DFT results

tetragonal RbKMg₂Sb₂ (space group P4mm) / r²SCAN / cell volume per atom 33.2 A^3/atom
monoclinic Na₂H₂ClF₃ (space group Pm) / r2SCAN+D3(BJ)-ATM / ⟨ε_∞⟩ 1.938 / direction-averaged n(0) 1.392
orthorhombic TaAu (space group Cmcm), using the TaPt cell parameters / HSE06 / lowest optical-branch frequency at the BZ center (negative for an imaginary mode) 62.02 cm^-1
cubic ZrCuPdAl (space group F4̄3m) / HSE06 (remark: doubtful: it includes the strain energy of another functional's geometry) / E_form -0.70 eV atom⁻¹